Calculated properties

Within LAK on r2SCAN geometries, wz-CdSe (P6_3mc) with 2.78% I substitution on the Se sublattice, 4.9×10²⁰ cm⁻³ (periodic array of neutral dopants, at the undoped r2SCAN+rVV10 lattice, no spin-orbit coupling) (remark: not checked against measurements) is found to have a folding-corrected band slope dE/dk at the Fermi surface relative to the undoped band's of 0.99, a band-unfolding weight on the Fermi surface of 99 %, an iodine admixture in the band at the Fermi energy of 1.2 % and a site-projected band weight at the Fermi surface (replaced atom, before doping) of 1.5 %. SnO2 (P42/mnm) with Se on 1.04% of the O sites (5.7×10²⁰ cm⁻³) (periodic array of neutral dopants, at the undoped r2SCAN lattice, site symmetry m, no spin-orbit coupling) was studied in r²SCAN (remark: not checked against measurements; another form is close in energy, and other methods may prefer it), where its conduction electron group velocity as a fraction of the undoped band's at the filling level for one electron per dopant atom, corrected for folding by the dopant superlattice equals 0.99, its retained spectral weight (unfolded conduction band, at the level for 1 electron/dopant) equals 98 %, its site-projected CB weight on Se (at the filling level for 1 electron/dopant) equals 1.0 % and its fraction of the conduction band on the replaced host atom prior to doping, at the filling level for one electron per dopant equals 0.5 %. α-Ga2O3 (R-3c) with 1.56 % of the Ga atoms substituted by Ti, i.e. 6.5×10²⁰ Ti per cm³ (periodic array of neutral dopants, at the undoped r2SCAN lattice, site symmetry 1, no spin-orbit coupling) was studied in r²SCAN (remark: not checked against measurements; another form is close in energy, and other methods may prefer it; dopant states pin the Fermi level, so the carrier count is an estimate), where its conduction electron group velocity as a fraction of the undoped band's at the filling level for one electron per dopant atom, corrected for folding by the dopant superlattice equals 0.98, its retained spectral weight (unfolded conduction band, at the level for 1 electron/dopant) equals 97 %, its site-projected CB weight on Ti (at the filling level for 1 electron/dopant) equals 0.9 % and its fraction of the conduction band on the replaced host atom prior to doping, at the filling level for one electron per dopant equals 0.8 %. In2O3 in the Ia-3 structure with 1.04% substitution of O by F (4.8×10²⁰ cm⁻³) (periodic array of neutral dopants, at the undoped r2SCAN lattice, no spin-orbit coupling) was studied in TASK on r2SCAN geometries (remark: not checked against measurements), where its folding-corrected band slope dE/dk at the Fermi surface relative to the undoped band's equals 1, its band-unfolding weight on the Fermi surface equals 99 %, its fluorine admixture in the band at the Fermi energy equals 0.2 % and its site-projected band weight at the Fermi surface (replaced atom, before doping) equals 0.4 %. Within TASK on r2SCAN geometries, AlP:Zn (F-43m, N_Zn = 7.6×10²⁰ cm⁻³, 3.12% of Al sites) (periodic array of neutral dopants, at the undoped r2SCAN lattice, no spin-orbit coupling) (remark: not checked against measurements) is found to have a folding-corrected band slope dE/dk at the Fermi surface relative to the undoped band's of 0.97, a band-unfolding weight on the Fermi surface of 79 %, a zinc admixture in the band at the Fermi energy of 5.3 % and a site-projected band weight at the Fermi surface (replaced atom, before doping) of 0.5 %. Within LAK on r2SCAN geometries, BAs (F-43m) with 3.12% of the B atoms replaced by Zn (1.1×10²¹ cm⁻³) (periodic array of neutral dopants, at the undoped r2SCAN lattice, no spin-orbit coupling) (remark: not checked against measurements) is found to have a folding-corrected band slope dE/dk at the Fermi surface relative to the undoped band's of 0.94, a band-unfolding weight on the Fermi surface of 71 %, a zinc admixture in the band at the Fermi energy of 8.1 % and a site-projected band weight at the Fermi surface (replaced atom, before doping) of 1.4 %. wz-CdSe (P6_3mc) with 2.78% Cl substitution on the Se sublattice, 4.9×10²⁰ cm⁻³ (periodic array of neutral dopants, at the undoped r2SCAN+rVV10 lattice, no spin-orbit coupling) was studied in r²SCAN (remark: not checked against measurements), where its folding-corrected band slope dE/dk at the Fermi surface relative to the undoped band's equals 0.98, its band-unfolding weight on the Fermi surface equals 96 %, its chlorine admixture in the band at the Fermi energy equals 1.6 % and its site-projected band weight at the Fermi surface (replaced atom, before doping) equals 1.5 %.